DFT results

1. rutile TiO2, Cl in an interstitial position (Cl(i)), each chemical potential set to the energy per atom of the pure element: HSE06 (remark: a lower state may be missing; the guest may have taken a host atom's site; not checked against measurements) formation energy for EF in the middle of the band gap 4.60 eV, thermodynamically stable charge state at EF = E_VBM + Eg/2 1 e, E_form at the VBM (q = +1) 2.90 eV, E_form at the VBM (q = -1) 6.78 eV
2. amorphous SiO2 of low density, reaction Si-O + HF → Si-F + H-O of one molecule with one Si-O bond, at one 1.61 Å bond picked for a low transition state, with the attacked Si bonded to 4 O, and the leaving O to 2 Si at an angle of 125° to the bond: r2SCAN+rVV10 (remark: barely checked against measurements; the glass is a bond-switching model; probably about 0.2 eV too low, to judge by coupled cluster on molecules; the highest of 2 saddles) energy of the activated complex relative to the free gas and the bare glass 0.37 eV, ETS − E(lowest state of the molecule beside the bond) 0.66 eV
3. Ti(OMe)4 adsorbed on bare TiN(100), coverage 0.86 per nm², intact: r2SCAN+rVV10 surface distortion energy 0.76 eV, adsorbate contribution to the deformation energy 2.94 eV, interaction energy between the deformed adsorbate and the deformed surface -8.02 eV, nonlocal dispersion contribution to the adsorption energy -0.92 eV
4. BAs in F-43m, #216, 1/2[1-10](111) slip, shuffle-type slip, interplanar direction compressed by 3%, energy counted with the work against the fixed normal stress: HSE06 on r2SCAN geometries (remark: not checked against measurements) γ_usf, relaxed parallel as well as perpendicular to the slip plane 3349 mJ/m²
5. gaseous Hf(tBu)Cl3, name: (tert-butyl)trichlorohafnium: B2GP-PLYP-D3(BJ)//ωB97X-D3(BJ) (remark: not checked against measurements) ionisation energy (vertical) 8.96 eV, adiabatic IE 8.20 eV, vertical electron affinity 0.05 eV, adiabatic electron affinity (AEA) 0.66 eV, anion vertical electron detachment energy (VEDE) 1.67 eV
6. monoclinic HfO2, space group P21/c, with La on 12.5% and W on 6.25% of cation sites, zero stress, one Hf26La4W2O64 special quasirandom structure (SQS): r2SCAN+rVV10 (remark: not checked against measurements; the monoclinic phase is strongly distorted) shortest pseudocubic lattice parameter 5.129 Å, middle pseudocubic lattice parameter 5.196 Å, long-axis lattice parameter of the pseudocubic cell 5.467 Å
7. a single Al adatom on one layer of pseudomorphic Al on Cu(111): PBEsol (remark: not checked against measurements; the adatom is metastable, as it's lower once it enters or rearranges the surface; it may sink or react before it hops; the adatom is partly embedded, or the surface buckles under it; the added element's arrangement is assumed) lowest hopping diffusion barrier 0.120 eV
8. Ag impurity at the hcp Ru (10-11)[1-210] symmetric tilt GB, 1.52 at/nm² of solute: RPBE (remark: the same calculation in r2SCAN missed its lab check) min. E_seg, E(most stable segregation site) − E(most stable site in bulk Ru) -0.31 eV